DFT results

Within PBEsol, the band of the antisymmetric Si-O stretch of O bonded to two Si (mixed with the Si-O stretch of OH bonded to Si; the lower in wavenumber of 2 such; one mode per cell) at the reacting site after the step O-H* + O-SiMe2(NMe2)* → (O)2SiMe2* + HNMe2 (earlier: SiMe2(NMe2)2 binds at O-H and loses NMe2 as HNMe2) on amorphous SiO2 with 4.1 OH/nm² (A_cell = 1.5 nm²) (remark: not checked against measurements; one small patch, and a learned potential made the glass; the product may have lower forms; rough, from few k-points) is found to have an infrared intensity per cell, sum of the two in-plane polarizations of 430 km/mol. The band of the C-H stretch of CH2 bonded to C and N (the higher in wavenumber of 2 such; one mode per cell) at the reacting site after the step Si-H* + Hf(NEtMe)4 → Si-NEtMe* + HfH(NEtMe)3 on H–Si(100)(2×1) with one Si–H bond per dimer atom (A_cell = 1.2 nm²) was studied in r²SCAN+rVV10 (remark: not checked against measurements; this method's intensities are noisy on Si and Ge, and weak ones by twofold or more; the product may have lower forms), where its infrared band strength per cell for out-of-plane polarisation equals 7.4 km/mol.